Simulation summary

compound  case  functional  remark  E_B(W 4f7/2) (E_F = 0, calibrated to one experimental line) [eV]  binding energy offset of the tungsten 4f7/2 photoemission peak from the substrate's own peak [eV]
clean (110) surface of tungsten  surface W atom (bonded to 10 W, and to C of the adsorbate; level with the adsorbate-free surface's top heavy atom) beside intact adsorbed HCOOH, coverage 0.88 per nm²  RPBE ΔSCF on r²SCAN+rVV10 geometries  its lab check passed, but had no case like this  31.09  -0.30